{"compound": "Co2TiGe", "space_group": "P63/mmc", "method": "DFT (r2SCAN)", "absolute value of the nuclear quadrupole coupling constant of titanium [MHz]": 8.28, "Ti NQR frequency ν_NQR (highest line) [MHz]": 1.77, "zz component of the Ge electric-field-gradient tensor in its principal axis system [×10²¹ V/m²]": 10.8, "Ge quadrupolar asymmetry parameter ηQ": 0.17, "absolute value of the nuclear quadrupole coupling constant of germanium [MHz]": 51.0, "Ge NQR frequency ν_NQR (highest line) [MHz]": 8.48}
{"compound": "GaCrTaO6", "space_group": "P42nm", "method": "r2SCAN+U", "absolute value of the nuclear quadrupole coupling constant of chromium [MHz]": 30.8, "Cr NQR frequency ν_NQR (highest line) [MHz]": 15.8, "zz component of the Ta electric-field-gradient tensor in its principal axis system [×10²¹ V/m²]": 15.8, "Ta quadrupolar asymmetry parameter ηQ": 0.08, "absolute value of the nuclear quadrupole coupling constant of tantalum [MHz]": 1209, "Ta NQR frequency ν_NQR (highest line) [MHz]": 259}
{"compound": "Y5Pd2In", "space_group": "I4/mcm", "method": "DFT (r2SCAN)", "absolute value of the nuclear quadrupole coupling constant of indium [MHz]": 74.2, "In NQR frequency ν_NQR (highest line) [MHz]": 12.4}
{"compound": "Y4RuGa", "space_group": "C2/c", "method": "DFT (r2SCAN)", "absolute value of the nuclear quadrupole coupling constant of gallium [MHz]": 27.8, "Ga NQR frequency ν_NQR (highest line) [MHz]": 13.9}
{"compound": "BiNi2InO6", "space_group": "R3", "method": "r2SCAN+U", "absolute value of the nuclear quadrupole coupling constant of indium [MHz]": 125, "In NQR frequency ν_NQR (highest line) [MHz]": 20.8}
{"compound": "Sr2Pd4Sn3Ge", "space_group": "P-4m2", "method": "DFT (r2SCAN)", "absolute value of the nuclear quadrupole coupling constant of germanium [MHz]": 40.0, "Ge NQR frequency ν_NQR (highest line) [MHz]": 6.66}
{"compound": "Li2PtGa2", "space_group": "R-3m", "method": "DFT (r2SCAN)", "absolute value of the nuclear quadrupole coupling constant of gallium [MHz]": 25.7, "Ga NQR frequency ν_NQR (highest line) [MHz]": 12.8}
{"compound": "K2NaBiSb2", "space_group": "Ibam", "method": "r2SCAN+rVV10", "absolute value of the nuclear quadrupole coupling constant of sodium [MHz]": 0.586, "Na NQR frequency ν_NQR (highest line) [MHz]": 0.332, "zz component of the Bi electric-field-gradient tensor in its principal axis system [×10²¹ V/m²]": -0.99, "Bi quadrupolar asymmetry parameter ηQ": 0.22, "absolute value of the nuclear quadrupole coupling constant of bismuth [MHz]": 10.1, "Bi NQR frequency ν_NQR (highest line) [MHz]": 1.68}
{"compound": "CaLa3Y3Se8", "space_group": "R-3m", "method": "r2SCAN+rVV10", "absolute value of the nuclear quadrupole coupling constant of lanthanum [MHz]": 8.45, "La NQR frequency ν_NQR (highest line) [MHz]": 1.70, "zz component of the Y electric-field-gradient tensor in its principal axis system [×10²¹ V/m²]": 0.86, "Y quadrupolar asymmetry parameter ηQ": 0.40}
{"compound": "C7H16F3NO3S", "space_group": "P-1", "method": "r2SCAN+rVV10", "absolute value of the nuclear quadrupole coupling constant of sulfur [MHz]": 4.28, "S NQR frequency ν_NQR (highest line) [MHz]": 2.24}
{"compound": "HfCoB3", "space_group": "Cmcm", "method": "DFT (r2SCAN)", "absolute value of the nuclear quadrupole coupling constant of cobalt [MHz]": 25.5, "Co NQR frequency ν_NQR (highest line) [MHz]": 5.16}
{"compound": "NaSrInBr6", "space_group": "P-31c", "method": "r2SCAN+rVV10", "absolute value of the nuclear quadrupole coupling constant of strontium [MHz]": 17.8, "Sr NQR frequency ν_NQR (highest line) [MHz]": 2.96, "zz component of the In electric-field-gradient tensor in its principal axis system [×10²¹ V/m²]": -0.28, "In quadrupolar asymmetry parameter ηQ": 0.00, "absolute value of the nuclear quadrupole coupling constant of indium [MHz]": 5.19, "In NQR frequency ν_NQR (highest line) [MHz]": 0.865}
{"compound": "C16H12ClNO2S", "space_group": "Cc", "method": "r2SCAN+rVV10", "absolute value of the nuclear quadrupole coupling constant of sulfur [MHz]": 26.4, "S NQR frequency ν_NQR (highest line) [MHz]": 13.8, "zz component of the Cl electric-field-gradient tensor in its principal axis system [×10²¹ V/m²]": 35.9, "Cl quadrupolar asymmetry parameter ηQ": 0.15, "absolute value of the nuclear quadrupole coupling constant of chlorine [MHz]": 70.8, "Cl NQR frequency ν_NQR (highest line) [MHz]": 35.6}
{"compound": "AmVO4", "space_group": "Fddd", "method": "DFT (r2SCAN)", "absolute value of the nuclear quadrupole coupling constant of oxygen [MHz]": 1.28, "O NQR frequency ν_NQR (highest line) [MHz]": 0.357}
{"compound": "K2MgThTe4", "space_group": "P2/m", "method": "r2SCAN+rVV10", "absolute value of the nuclear quadrupole coupling constant of thorium [MHz]": 732, "Th NQR frequency ν_NQR (highest line) [MHz]": 215}
{"compound": "RbNaMg2As2", "space_group": "P4mm", "method": "r2SCAN+rVV10", "absolute value of the nuclear quadrupole coupling constant of sodium [MHz]": 2.16, "Na NQR frequency ν_NQR (highest line) [MHz]": 1.08, "zz component of the Mg electric-field-gradient tensor in its principal axis system [×10²¹ V/m²]": -0.62, "Mg quadrupolar asymmetry parameter ηQ": 0.69, "absolute value of the nuclear quadrupole coupling constant of magnesium [MHz]": 2.96, "Mg NQR frequency ν_NQR (highest line) [MHz]": 0.824}